Computed values

MACE-MPA-0 (machine-learned potential) gives a neutral Ge vacancy (VGe) (site 2 of 2) in YGe<sub>2</sub>NbO<sub>8</sub> (I-4) (24-atom supercell, referenced to the pure elements) a formation energy of 9.69 eV.

PBE predicts that a neutral O vacancy (next to 3 Sn) in Sn3SiO8 (Cmmm) (24-atom cell, from the pure elements) has a formation energy of 3.90 eV.

PBEsol gives a neutral Ni interstitial (Ni<sub>i</sub>) in vanadium nickel silicide VNiSi (F-43m) (24-atom supercell, referenced to the pure elements) a formation energy of -0.26 eV.

PET-MAD-S 1.6 (machine-learned potential) gives a neutral Se vacancy (site 4 of 4) in MoReS2Se2 (P1) (24-atom cell, from the pure elements) (remark: doubtful: it includes the strain energy of another functional's geometry) a formation energy of 1.31 eV.

PBEsol predicts that a neutral H interstitial in WGeSi (I4mm) (27-atom cell, from the pure elements) has a formation energy of 1.13 eV.

PBEsol gives a neutral Al vacancy (VAl) in indium gallium aluminum arsenide InGaAlAs<sub>3</sub> (Imm2) (30-atom supercell, referenced to the pure elements) a formation energy of 3.68 eV.

MACE-MPA-0+D3(BJ) (machine-learned potential) gives a neutral S-on-Se antisite defect (SSe) (site 4 of 7) in Mo<sub>4</sub>SSe<sub>7</sub> (Pm) (24-atom supercell, referenced to the pure elements) a formation energy of -0.40 eV.

revPBE gives a neutral Ta vacancy (VTa) in tantalum niobium nitride TaNbN<sub>2</sub> (Pmm2) (32-atom supercell, referenced to the pure elements) (remark: doubtful: it includes the strain energy of another functional's geometry) a formation energy of 3.31 eV.

LDA gives a neutral N vacancy (VN) (next to 6 Mo) in tungsten molybdenum nitride WMo<sub>3</sub>N<sub>4</sub> (P-6m2) (32-atom supercell, referenced to the pure elements) a formation energy of 2.18 eV.

PET-OMat-S (machine-learned potential) gives neutral N in an interstitial position (N<sub>i</sub>) in Fe (I4/mmm) (32-atom supercell, referenced to the pure elements) (remark: doubtful) a formation energy of -0.15 eV.

r2SCAN gives a neutral N vacancy (VN) in HfZrCN (P4/mmm) (32-atom supercell, referenced to the pure elements) (remark: doubtful) a formation energy of 3.99 eV.

r2SCAN gives a neutral Ba-on-In antisite in BaIn2SiGe (I4mm) (25-atom cell, from the pure elements) (remark: doubtful: it includes the strain energy of another functional's geometry) a formation energy of 0.24 eV.

optB88-vdW gives a neutral Si vacancy (VSi) (next to 1 Ge, 4 Si and 5 W) in W<sub>4</sub>Ge<sub>3</sub>Si<sub>5</sub> (Amm2) (24-atom supercell, referenced to the pure elements) (remark: doubtful: it includes the strain energy of another functional's geometry) a formation energy of 1.82 eV.

r2SCAN+D3(BJ) gives a neutral In-on-As antisite defect (InAs) (next to 1 Al and 3 In) in indium gallium aluminum arsenide In<sub>2</sub>Ga<sub>2</sub>AlAs<sub>5</sub> (R3m) (40-atom supercell, referenced to the pure elements) (remark: doubtful: it includes the strain energy of another functional's geometry) a formation energy of 2.45 eV.

PBE gives a neutral Si vacancy (VSi) in CuGa<sub>2</sub>SiN<sub>4</sub> (P-6m2) (32-atom supercell, referenced to the pure elements) (remark: doubtful: the cell isn't fully relaxed) a formation energy of 7.13 eV.

optB88-vdW gives a neutral S interstitial (S<sub>i</sub>) in W<sub>2</sub>SSe<sub>3</sub> (Pmn2<sub>1</sub>) (24-atom supercell, referenced to the pure elements) (remark: doubtful: it includes the strain energy of another functional's geometry) a formation energy of 2.99 eV.

PBE+D3(BJ) predicts that a neutral O interstitial in HfSnSSe3 (P3m1) (24-atom cell, from the pure elements) (remark: doubtful) has a formation energy of -1.59 eV.

r2SCAN gives a neutral Te vacancy (site 1 of 4) in Mo2SSeTe2 (Cm) (24-atom cell, from the pure elements) (remark: doubtful: it includes the strain energy of another functional's geometry) a formation energy of 2.69 eV.

optB88-vdW predicts that a neutral Si vacancy (VSi) in hafnium platinum silicide HfPtSi (F-43m) (24-atom supercell, referenced to the pure elements) has a formation energy of 3.26 eV.

r2SCAN predicts that a neutral Ga vacancy (VGa) (4-fold site) in intermetallic YPtGa<sub>3</sub> (I-4m2) (25-atom supercell, referenced to the pure elements) has a formation energy of 0.60 eV.

PBEsol gives a neutral Br vacancy in rock-salt LiBr (Fm-3m) (54-atom cell, Br-rich) (remark: doubtful: it includes the strain energy of another functional's geometry) a formation energy of 4.26 eV.

PBE predicts that a neutral S-on-Hg antisite defect (SHg) in mercury zinc sulfide HgZnS<sub>2</sub> (R3m) (28-atom supercell, referenced to the pure elements) has a formation energy of 2.45 eV.

r2SCAN gives a neutral K vacancy (VK) in potassium bromide KBr (Pm-3m) (K-rich environment, 32 atoms per supercell) a formation energy of 4.55 eV.

PBEsol predicts that a neutral Nb vacancy (VNb) in zirconium niobium carbide ZrNbC<sub>2</sub> (R-3m) (28-atom supercell, referenced to the pure elements) has a formation energy of 7.04 eV.